When the reaction CHCHCHC* + O* → CCHCHC* + OH* on Ru(10-11) is calculated with RPBE//rev-vdW-DF2 (remark: not checked against measurements), the reaction energy (each species adsorbed separately) is 0.22 eV.

We ran r2SCAN+rVV10//rev-vdW-DF2 on the dissociation step *Mo(CH3)Cl2 → *MoCl2 + *CH3 on the (110) facet of Mo (remark: this method puts whole depositions too far uphill) and found that its reaction energy (each species adsorbed separately) is -0.71 eV.

We ran RPBE//r2SCAN+rVV10 on the reaction O-H* + O-SiH2(NEt2)* → (O)2SiH2* + HNEt2 (later ligand exchange; following O-H* + SiH2(NEt2)2 → O-SiH2(NEt2)* + HNEt2; the grafted Si is bonded to one O of the surface) on amorphous SiO2 with 4.1×10¹⁴ OH/cm² (1.45 nm² cell) (remark: not checked against measurements; one patch of a glass that a learned potential made) and found that its reaction energy (to the separated products, at the best site found) is -1.01 eV.

We ran rev-vdW-DF2 on the reaction CH2NH* → CHNH* + H* on Si-terminated PtSi(011) (axes b < a < c) (remark: not checked against measurements) and found that its reaction energy (each species adsorbed separately) is 0.39 eV.

We ran r2SCAN+rVV10 on the reaction AlMe3 → AlMe2* + Me* (AlMe3 = trimethylaluminium) on clean W(110) (1.13 nm² cell) (remark: not checked against measurements; other bonds change too) and found that its reaction energy (from the separated reactants to the adsorbed products, with the surface annealed) is -3.26 eV.

We ran r2SCAN+rVV10//rev-vdW-DF2 on the reaction Mo(CO)2* → Mo(CO)* + CO* on Si-terminated hexagonal MoSi2(10-11) (remark: this method puts whole depositions too far uphill; the surface itself rearranges) and found that its reaction energy (each species adsorbed separately) is 0.56 eV.

When the reaction [C5HF6O2]* + MoCl5 → Cl* + [C5HF6O2]MoCl4 at a full inhibitor layer of hexafluoroacetylacetone (enol) (bound by Hhfac + NH2* → C5HO2F6* + NH3; 1.7 per nm²) on amorphous Si3N4, surface groups: 4.3 NH2/nm² + 4.3 NH/nm² (1.16 nm² cell) is calculated with rev-vdW-DF2//r2SCAN+rVV10 (remark: not checked against measurements; its edge-sharing tetrahedra may be unusually reactive; one patch of a glass that a learned potential made; the slab has a lower form), the reaction energy (from the separated reactants to the adsorbed products) is -0.24 eV and the reaction energy (from the separated reactants to the separated products) is -0.20 eV.